Simulation summary

RPBE//rev-vdW-DF2 gives Al(Me-amd)(CH₃)₂ surface species on Al/Ru-terminated RuAl(110) (Me-amd: N,N'-dimethylacetamidinate) (remark: the same calculation in rev-vdW-DF2 missed its lab check; some starts fell apart, so it may be short-lived) an adsorption energy ΔE_ads (exothermic negative) of 0.04 eV and a formation energy taking Al(s), CH₄(g), NH₃(g) and H₂(g) as the reference states of 5.68 eV.

RPBE//rev-vdW-DF2 predicts that adsorbed Mo(PF₃)₆ on Mo(110) with preadsorbed H at 4.6 atoms/nm² (1.75 nm² of surface per periodic cell) (remark: the same calculation in rev-vdW-DF2 missed its lab check on clean surfaces; a ligand is bound by another atom than usual) has an adsorption energy ΔE_ads (exothermic negative) of 0.68 eV.

RPBE-D3//r2SCAN+rVV10 gives HCOOH adsorbed on bare wurtzite-phase ZnO(10-10) (molecularly adsorbed at 0.75 per nm²) (remark: at best metastable, as a reacted form is lower in r2SCAN+rVV10) an adsorbate binding energy Eb (more negative = stronger binding) of -0.79 eV.

r2SCAN+rVV10//rev-vdW-DF2 predicts that Ru(dmpd)2 adsorbed on Ru(10-11) (dmpd: 2,4-dimethylpentadienyl) (remark: the same calculation in rev-vdW-DF2 missed its lab check) has an adsorption energy ΔE_ads (exothermic negative) of -2.33 eV.

r2SCAN+rVV10 predicts that N₂ on amorphous HfO₂ with fluorine at 6.7 per nm² (molecularly adsorbed at 0.84 per nm²) (remark: not checked against measurements; one small patch, and a learned potential made the glass; the surface is metastable, as it has a lower form) has an adsorbate binding energy Eb (more negative = stronger binding) of -0.42 eV.

r2SCAN+rVV10 predicts that O₃ on monoclinic ZrO₂(001) after fluorination to 7.5 bridging F per square nanometre (molecularly adsorbed at 0.93 per nm²) (remark: not checked against measurements) has an adsorbate binding energy Eb (more negative = stronger binding) of -0.74 eV.

RPBE//rev-vdW-DF2 gives Ni(tmeda)Cl2 adsorbed on Ni/Si-terminated NiSi(111) precovered with 2.6 N(CH3)2 per nm² (1.54 nm² cell, tmeda: tetramethylethylenediamine) (remark: the same calculation in rev-vdW-DF2 missed its lab check on clean surfaces; an adsorbed state may be short-lived; may be bound too weakly, as this method favours another spin) an adsorption energy ΔE_ads (exothermic negative) of 0.91 eV.

r2SCAN+rVV10//rev-vdW-DF2 gives adsorbed SiHCl₃ on tetragonal WSi₂(112) (Si termination, 8.0 Cl/nm² preadsorbed) (1.24 nm² of surface per periodic cell) (remark: the same calculation in rev-vdW-DF2 missed its lab check on clean surfaces; the surface itself rearranges; the layer rearranges into a lower form than its reference; may include a further rebuilding of the surface) an adsorption energy ΔE_ads (exothermic negative) of -0.42 eV and a ΔE_ads relative to the clean surface (positive = weaker adsorption) of -0.01 eV.